Within HSE06 on r2SCAN+rVV10 geometries, an unsupported 6-cation-layer (001) slab cleaved from ferroelectric o-ZrO₂ (Pca21) (2 HCl added per 27 Å² cell on each of the two surfaces, polar c axis, (+) and (−) faces those of the as-cut slab) (remark: not checked against measurements; the film left that phase as it relaxed, and what it became depends on the search; sensitive to the arrangement of H; the k-mesh can miss a band edge) is found to have an ionisation energy of the positively polarised face of 8.63 eV, an ionization energy of the negative polar surface of 8.64 eV, an electron affinity of the positive polar surface of 3.91 eV, a P− surface electron affinity of 3.92 eV and a computed band gap (counting any surface states) of 4.72 eV.
the reaction OsOF₄(g) + e⁻ → OsOF₃⁺(g) + F(g) + 2e⁻ was studied in B2GP-PLYP-D3(BJ)//ωB97X-D3(BJ) (remark: not checked against measurements), where its minimum energy thermochemically required for the reaction at 0 K equals 14.22 eV.
A ruthenium dopant on a hafnium site in monoclinic hafnium(IV) oxide (No. 14) (spin-polarized, total moment 1 μB at charge state -3 and 0 μB at charge state -4, not the lowest-energy structure but a metastable one at charge state -3) was studied in HISS (remark: one charge is never the lowest (negative U); a lower electronic state was found; the host also self-traps holes; such values missed their lab check), where its vertical optical emission energy, defect to valence band, charge -4 before capture equals 3.79 eV.
Within transition-state theory on r2SCAN+rVV10, (cyclopentadienyl)tris(dimethylamido)hafnium adsorbed on a full inhibitor layer of 1-hexyne (bound by BuCCH → C6H9* + ½ H2; 6.1 per nm²), less one molecule per cell, on bare Cu(111) (1.48 nm² cell, gas at 10 Pa) (remark: not checked against measurements; with estimated vibrations) is found to have a lg θeq for molecular adsorption at 250 °C, with no reactions considered of -9.8.
an α-In2Se3-type monolayer of In2Se3 (at -4% biaxial strain, relaxed from a polar start, fourfold metal below and sixfold above) was studied in PBEsol with spin-orbit coupling (remark: not checked against measurements; another form is lower than the polar one), where its Ev(Γ) vs. top-surface vacuum level equals -5.893 eV and its E_CBM at Γ w.r.t. the vacuum above the top surface equals -5.202 eV.
Within a collision-limit estimate on CCSD(T)//PBE0-D3(BJ) with Lindemann falloff, the gas-phase reaction cyclo[C(CH3)CH2CH2CH2CH2CH] → cyclo[C(CH3)CH2CH2CH2CHCH] + H (remark: not checked against measurements) is found to have a log10 of an upper bound on the rate constant in s⁻¹ at 300 °C, in 100 Pa of N₂ of -14.8.
Within HSE06 on r2SCAN geometries, an O atom (bonded to 4 In at 2.09 to 2.25 Å) in amorphous In-Ga-Zn oxide (In:Ga:Zn = 5:1:3) (defect-free, quenched sample 1) (remark: such values missed their lab check; a learned potential made the glass) is found to have a ¹⁷O quadrupolar coupling constant C_Q of -1.98 MHz.
Within ωB97M-V//ωB97X-D3(BJ), gaseous Ta(NMe2)5 (name: pentakis(dimethylamido)tantalum (PDMAT)) (remark: not checked against measurements; the ion is at best metastable) is found to have an electron affinity (adiabatic) of -0.06 eV and a negative-ion vertical detachment energy of 0.49 eV.
A Hf atom (bonded to 4 Br, and to 2 N of the surface) of intact adsorbed HfBr4 on amorphous Si₃N₄ surface with 4.3 NH₂ and 4.3 NH groups per nm² (adsorbed at an areal density of 0.86/nm²) was studied in r2SCAN ΔSCF on r2SCAN+rVV10 geometries (remark: not checked against measurements; one small patch, and a learned potential made the glass; the surface is metastable, as it has a lower form; at best metastable, as a reacted form is lower; less sure for a transition metal in a compound), where its initial-state term of ΔEB(Hf 4f7/2) relative to Hf attached to 4 Br in HfBr₄ gas equals -1.61 eV.
Within DFT-LDA, monoclinic (P21/c) HfO2 with Mg on 6.25% of the cation sites and compensating vacancies on 3.12% of the O sites (clamped to the polar phase's (001) plane at 0% biaxial strain, in its own lowest orientation, one quasi-random Hf30Mg2O62 cell) (remark: not checked against measurements) is found to have a ⟨ε^S⟩, static relative permittivity of 16.6, a strain-clamped static relative permittivity normal to the film, longest cell axis out of plane and unique twofold axis in plane of 14.4, a direction-averaged optical permittivity of 4.85, a smallest eigenvalue of the static εr tensor at zero strain change of 14.2, a middle eigenvalue of the static dielectric tensor at fixed strain of 17.7 and a maximum principal value of the clamped static dielectric tensor (constant strain) of 17.9.
O-deficient, Y-doped monoclinic Hf₀.₅Zr₀.₅O₂ (P21/c), 6.25% of cation sites holding Y and 1.56% of O sites empty for charge neutrality (in-plane cell vectors of the polar phase's (001) plane scaled by -2% biaxial strain, own orientation of lowest energy, one special quasi-random Hf₁₅Zr₁₅Y₂O₆₃ cell) was studied in r2SCAN+rVV10, where its mean Z* of Y equals 3.93 e, its mean Z* of Hf equals 5.15 e, its mean Z* of Zr equals 5.23 e and its mean Z* of O equals -2.60 e.
A complex of a substitutional tin impurity and a nitrogen interstitial defect in diamond cubic elemental silicon (charge 0, Cs symmetry, local vibrational mode: the highest of 3) was studied in HSE06 at r2SCAN's lattice, where its harmonic vibrational frequency (64-site supercell, single k-point) equals 937 cm^-1.
gaseous SbH2(SiH3) (name: dihydrido(silyl)antimony) was studied in PBE0-D3(BJ)//ωB97X-D3(BJ) (remark: not checked against measurements), where its vertical IE equals 9.22 eV and its AIE equals 8.55 eV.
interstitial hydrogen in amorphous InGaZnO₄ (sample #6, 168 atoms) was studied in HSE06 (relaxed in HSE06) (remark: a learned potential made the glass; the activation energy is too high, to judge by measurements), where its long-range Em from the lowest-energy site in the +1 charge state equals 1.39 eV.
Within DD-r2SCAN, a missing phosphorus atom in cubic indium monophosphide (No. 216) (N↑ − N↓ equivalent to 0 μB at q = +3 and 1 μB at q = +2) (remark: one charge is never the lowest (negative U); such barriers missed their lab check, and real ones can be far lower) is found to have a nonradiative electron capture barrier in the Marcus approximation, charge state +3 before capture of 0.16 eV, a classical barrier for hole capture at charge state +2 (configuration-coordinate diagram) of 0.01 eV and a Marcus hole-capture barrier, q = +2 of 0.00 eV.
SnO2 (P42/mnm) with Cl on 2.08% of the O sites (1.1×10²¹ cm⁻³) (periodic array of neutral dopants, at the undoped r2SCAN lattice, site symmetry mm2, no spin-orbit coupling) was studied in r2SCAN meta-GGA (remark: not checked against measurements; another form is close in energy, and other methods may prefer it), where its root-mean-square matrix element for electron scattering by dopants, multiplied by the cell volume, at wavevector transfer 0.65 Å⁻¹ and 1.50 eV from the band edge equals 48 eV Å³.
solid Cu(C7H10F6NO2)2 (C7H10F6NO2 has SMILES COCCNCC([O-])(C(F)(F)F)C(F)(F)F) (molecular crystal, space group P1̄, Z = 3 in the primitive cell) was studied in rev-vdW-DF2 (remark: this method missed its lab check on differences between like compounds), where its vibrational zero-point energy of the vapour relative to the solid equals -4.7 kJ mol⁻¹.
The initial uptake of HfCl4 after the inhibitor (dimethylamino)trimethylsilane (100 Pa; a layer with a one-molecule gap in each cell wherever it stays) on bare Pt(111) surface relative to amorphous SiO₂ with 4.1 OH nm⁻² (precursor gas at 10 Pa) was studied in transition-state theory on r2SCAN+rVV10 (no better than guessing on published processes) (remark: this method missed its lab check on sticking probabilities; first steps on ideal surfaces, not a film's selectivity; one patch of a glass that a learned potential made; the slab has a lower form; this approach missed its lab check on selectivity; uptake on Pt(111) may be too high; uptake on SiO2 may be too high), where its log10(R_Pt(111)/R_SiO₂) for uptake at 150 °C equals 1.5 and its log10(R_Pt(111)/R_SiO₂) for uptake at 250 °C equals 2.0.
Within DD-RSH-CAM, interstitial Mo in BN (F-43m) (remark: a lower state may be missing; not converged with the cell's size; this method missed its lab check on levels) is found to have a 0–0 transition energy for electron capture starting from charge state +1 of 3.82 eV, a reorganisation energy λ for electron capture by a centre of charge +1 of 0.51 eV, a mean energy of the phonons coupled to electron capture by a center of charge +1 of 139 meV, a lower limit on the Huang–Rhys factor for electron capture by a center of charge +1 of 3.7, a classical barrier for nonradiative electron capture in the +1 charge state of 5.34 eV and an emission peak energy for radiative electron capture in charge state +1 of 3.31 eV.
vacancy-compensated Gd-doped Pca2₁ ZrO₂, Gd on 6.25% of cation sites and vacancies on 1.56% of O sites (film orientation (001), biaxial strain +2%, alloy model: one Zr₃₀Gd₂O₆₃ SQS, domain state: single, tensor axes: 1 = long axis, 3 = P direction from the fluorite reference) was studied in DFT (PBEsol) (remark: not checked against measurements), where its e33 equals -1.82 C/m², its e31 equals -2.21 C/m², its e32 equals -1.80 C/m², its e15 equals -0.36 C/m² and its e24 equals 0.69 C/m².
the gas-phase dissociative electron attachment e⁻ + Ru(allyl)I(CO)2 → Ru(allyl)I(CO)⁻ + CO was studied in r2SCAN-D4//ωB97X-D3(BJ) (remark: not checked against measurements), where its minimum energy thermochemically required for the reaction at 0 K equals -0.32 eV.
Within PBE0-D3(BJ)//ωB97X-D3(BJ), the gas-phase ion-pair formation e⁻ + Ga(EtCp)Me2 → GaMe2⁺ + EtCp⁻ + e⁻ (remark: not checked against measurements) is found to have a minimum energy thermochemically required for the reaction at 0 K of 7.15 eV.
Within ωB97X-D3(BJ), the pre-abstraction complex for MoOF₄ + SiH₃ → MoOF₃ + SiH₃F (gas phase) (spin-1/2 state) is found to have a length of the Mo–F bond that is cleaved in the reaction of 1.85 angstrom, a molybdenum-fluorine bond order from Mayer analysis for the bond that the reaction breaks of 0.90, a distance between the Si and F atoms that become bonded in the reaction of 3.20 angstrom and a Si-F Mayer bond order (bond formed by the reaction) of 0.00.
Within transition-state theory on ωB97M-V//r2SCAN+rVV10, the reaction O-[C3H9Si]* + HfCp2Cl2 → O-Hf(C5H5)2Cl* + [C3H9Si]Cl (HfCp2Cl2 = dichlorobis(cyclopentadienyl)hafnium) at a full inhibitor layer of (dimethylamino)trimethylsilane (bound by SiMe3(NMe2) + H* → SiC3H9* + C2H7N; 2.8 per nm²), less one molecule per cell, on OH-terminated amorphous SiO₂ (4.1 OH nm⁻²) (lateral cell area 1.45 nm², under 10 Pa of gas) (remark: not checked against measurements; a higher saddle may lie on the way; one patch of a glass that a learned potential made; the slab has a lower form; with estimated vibrations) is found to have a lg(k/s⁻¹) for the reaction starting from the adsorbed state, 250 °C of -17.1.
Zn_5 cluster on the clean α-Al₂O₃(0001) surface (before reaction with the surface) was studied in DFT (PBEsol) (remark: the same calculation in r2SCAN+rVV10 missed its lab check; the flat form isn't level), where its energy of the heaped or upright form less the flat-lying form equals 0.11 eV.
Within CCSD(T)//PBE0-D3(BJ), the gas-phase reaction WOF4 + NH3 → WOF3(NH2) + HF (remark: not checked against measurements; the barrier from the reactants' complex may be much higher) is found to have a single-step enthalpy of the transition state relative to separated reactants at 298 K of 71.1 kJ mol⁻¹.
Si-terminated hexagonal MoSi₂(101̄1) with adsorbed C₆H₆ was studied in rev-vdW-DF2, where its ΔZPVE on adsorption equals 0.02 eV, its net Bader charge of the adsorbate equals 0.01 e, its ΔΦ_ads at an area of 1.07 nm² per adsorbate equals -0.25 eV and its largest harmonic frequency of the adsorbed species equals 3096 cm^-1.
Within scalar-relativistic ωB97M-V, an isolated neutral Cl–Ir atom pair (lowest potential curve found, separated-atom asymptote set to zero) (remark: not checked against measurements) is found to have a pair potential V(r) at r = 0.3 Å of 7615.5 eV, a pair potential V(r) at r = 0.35 Å of 5103.8 eV, a pair potential V(r) at r = 0.4 Å of 3531.3 eV, a pair potential V(r) at r = 0.45 Å of 2490.0 eV, a pair potential V(r) at r = 0.5 Å of 1792.9 eV and a pair potential V(r) at r = 0.6 Å of 992.8 eV.
the transition state for diffusion of H into the Ni/Si-terminated NiSi(010) surface (axes b < a < c, 1.7 H atoms/nm², between its most stable site on the surface and that up to 2.15 Å deep) was studied in rev-vdW-DF2, where its lower of the two H vibrational frequencies perpendicular to the path (host atoms fixed) equals 1061 cm^-1 and its vibrational wavenumber of H in the frozen host (upper of two modes normal to the path) equals 1484 cm^-1.
Within B3LYP-D4/C-PCM with 12 explicit outer waters, [RuO₂F₃(H₂O)]⁻ dissolved in water (spin-1 octahedral complex) is found to have an av. Ru–F bond distance of 1.960 angstrom, an average Ru–O(oxo) bond length of 1.712 angstrom, a Ru–water bond distance (avg.) of 2.219 angstrom, a number of solute–H···OH₂ hydrogen bonds to the outer waters of 2 and a number of HOH···solute hydrogen bonds from the outer waters of 5.
Dissolved Cu in Nb4N3 (I4/mmm) (rich limits set by the pure elements or spontaneous vacancies, ignoring other compounds) was studied in r2SCAN meta-GGA (remark: not checked against measurements; this route is in doubt), where its Nb-rich equilibrium activation enthalpy of interstitial diffusion, with its most stable site as the zero of energy equals 4.32 eV and its N-rich equilibrium activation enthalpy of interstitial diffusion, with its most stable site as the zero of energy equals 5.95 eV.
Hf₀.₅Zr₀.₅O₂ in the tetragonal P42/nmc structure with Bi replacing 12.5% of the cations, charge-balanced by vacancies on 3.12% of the O sites (σ = 0, single SQS configuration, Hf₁₄Zr₁₄Bi₄O₆₂) was studied in HSE06 on r2SCAN+rVV10 geometries (remark: not checked against measurements; the tetragonal cell is distorted, and is tetragonal only on average), where its top of the occupied states relative to that of the polar Pca2_1 phase, anion-aligned equals -0.33 eV and its conduction-band offset relative to the polar Pca21 phase (anion-aligned) equals 0.45 eV.